Simulation summary

r2SCAN+rVV10 gives the (10-10) surface plane of Mg3In4 (R-3) an E_surf of 0.6 J/m². r²SCAN predicts that Th2Te3F2 (R3m) has a volume per atom of 28 Å³ per atom. r²SCAN gives CaInN (P4/nmm) an incompressibility of 77 GPa. r²SCAN predicts that Ba2Sc2O5 (Ima2) has a density ρ of 5.03 g/cc, a ΔE vs. competing phases of 33 meV atom⁻¹ and an atomization energy per atom of 6.33 eV/atom.